AM05 run on BaMg2Zn2Si3 (space group P-4m2), neutral Zn vacancy, 32-atom cell, from the pure elements (remark: doubtful: it includes the strain energy of another functional's geometry) finished: defect formation enthalpy ΔH_f = 1.1 eV
SCAN run on Sn2S3Se (space group Ima2), neutral H interstitial, 24-atom cell, from the pure elements (remark: doubtful: it includes the strain energy of another functional's geometry) finished: defect formation enthalpy ΔH_f = 0.5 eV
SevenNet-0+D3(BJ) (machine-learned potential) run on Zn4CdMgO6 (space group P1), neutral zinc vacancy defect (v_Zn) (site 2 of 4), relative to the pure elements, supercell of 24 atoms finished: defect formation enthalpy ΔH_f = 5.7 eV
SevenNet-l3i5 (machine-learned potential) run on Na6Cl5Br (space group C2/m), neutral sodium vacancy defect (v_Na) (next to 1 Br and 5 Cl), relative to the pure elements, supercell of 36 atoms finished: defect formation enthalpy ΔH_f = 3.6 eV